Simulation summary

transition-state theory on r²SCAN+rVV10 predicts that the reaction O-H* + Ru(EtCp)2 → O-Ru(EtCp)* + EtCpH (Ru(EtCp)2 = bis(ethylcyclopentadienyl)ruthenium) at a full inhibitor layer of butanethiol (bound by BuSH + OH* → C4H9S* + H2O; 3.3 per nm²), less one molecule per cell, on amorphous HfO2 with 6.7 OH per nm² (1.19 nm² cell, gas at 10 Pa) (remark: not checked against measurements; a lower path may exist; one patch of a glass that a learned potential made; the product can fall back, so it assumes a further step that takes 1 s; with estimated vibrations) has a log10 of the net turnover frequency in s⁻¹ at 150 °C, neglecting competing reactions of -19.2, a log10 of the net turnover frequency in s⁻¹ at 250 °C, neglecting competing reactions of -15.1 and a log10 of the net turnover frequency in s⁻¹ at 350 °C, neglecting competing reactions of -12.4.
r²SCAN+rVV10 predicts that the etch reaction Ru(s) + 2 HCl(g) + 2 CO(g) → RuCl2(CO)2(g) + H2(g) of crystalline Ru (P63/mmc) has an energy of the overall reaction per atom removed of -0.83 eV.
LAK on r²SCAN geometries gives an O atom (bonded to 4 In at 2.13 to 2.27 Å) in amorphous In-Zn oxide (In:Zn = 2:1) (defect-free, quenched sample 1) (remark: such values missed their lab check; a learned potential made the glass; the sign means little, as η is near 1) a ¹⁷O QCC (C_Q) of -3.31 MHz.
HISS predicts that a Ge dangling bond (backed by three Ge) with added H near the interface of nitrided GeO2 on Ge(001) (0.9 Å into the Ge from interface 2) (remark: one site in one model; shallow levels aren't counted; a lower structure may be missing) has a q for all E_F within the Ge band gap of 0.00 e.
DFT-HSE06 gives the H interstitial in cubic BAs a d_min(H–B), q = +1 of 1.25 Å, a d_min(H–B), q = 0 of 1.20 Å and a d_min(H–B), q = -1 of 1.21 Å.
HSE06 on r²SCAN geometries predicts that a Ga atom (neighbours O at 1.81, 1.81, 1.87 and 1.99 Å; nearest metal Zn at 2.87 Å; 5.68 Å from the defect) at an O vacancy holding one H (charge 0; as H on metal; the missing O was bonded to 1 Ga and 3 Zn; nearest metals Ga at 1.8 Å, Zn at 1.9 Å, Zn at 2.2 Å, Zn at 2.7 Å and Zn at 3.3 Å) in amorphous In-Ga-Zn oxide (In:Ga:Zn = 1:3:6) (remark: not checked against measurements; a learned potential made the glass; this method's Ga and In couplings were 30 to 70% too small in two measured radicals; the isotropic part lacks core polarization; this form is never the stable one in HSE06) has a ⁶⁹Ga isotropic hyperfine coupling constant of 87.0 MHz, a ⁶⁹Ga principal hyperfine coupling (smallest in magnitude) of 62.0 MHz, a principal ⁶⁹Ga HFCC (middle in magnitude) of 67.0 MHz and a principal value of A(⁶⁹Ga) with the largest magnitude of 131 MHz.
optB88-vdW//r²SCAN+rVV10 gives (cyclopentadienyl)tris(dimethylamido)hafnium adsorbed on a full inhibitor layer of methanesulfonic acid (bound by MeSO3H → CH3SO3* + ½ H2; 5.4 per nm²), less one molecule per cell, on bare Cu(111) (1.48 nm² cell) (remark: not checked against measurements; the reference layer relaxed to a lower form) an adsorption energy of the intact molecule, negative when bound of -1.06 eV.
PBE0-D3(BJ)//ωB97X-D3(BJ) predicts that the MgF + F⁻ channel of DEA to gaseous MgF2 (remark: not checked against measurements) has a 0 K thermochemical threshold energy of 2.51 eV.
PBEsol ΔSCF on HSE06 geometries gives an In atom (bonded to 4 P at 2.55 to 2.56 Å; 6.7 Å into the InP from the interface) in a stack of pseudomorphic In0.5Ga0.5As on InP(001) (remark: atoms' shifts narrowly missed their lab check; one small model of the interface; the alloy is an ordered stand-in; includes this model's interface dipole) an indium 3d binding energy minus its average over the interior of the In0.5Ga0.5As of 0.13 eV, an initial-state (IS) term of the In 3d core-level shift (CLS) with the mean line inside the In0.5Ga0.5As set to zero of 0.05 eV and a final-state (relaxation) component of the In 3d chemical shift referenced to the mean peak position inside the In0.5Ga0.5As of 0.08 eV.
DFT-r2SCAN predicts that a Ga atom (bonded to 4 O at 1.78 to 1.88 Å) in amorphous mixed oxide of indium, gallium and zinc in the atomic proportions 1:3:2 (defect-free, quenched sample 3) (remark: such values missed their lab check; a learned potential made the glass) has a ⁷¹Ga NMR quadrupolar coupling parameter C_Q of -18.6 MHz and an EFG tensor asymmetry of 0.84.
r²SCAN+rVV10 gives the P21/c monoclinic phase of HfO2 with Ti dopants occupying 6.25% of cation sites (clamped to the polar phase's (111) plane at -1% biaxial strain, in its own lowest orientation, one quasi-random Hf30Ti2O64 cell) (remark: the monoclinic phase is strongly distorted) a unit-cell volume per cation site of 34.26 Å^3 and an average in-plane stress (positive = tensile, negative = compressive) of -0.7 GPa.
optB88-vdW//rev-vdW-DF2 gives CH2CCH2* → CH2C* + CH2* on Ni-terminated δ-Ni2Si(100) (b < a < c) (remark: not checked against measurements) a ΔE_rxn (species adsorbed separately) of 0.42 eV.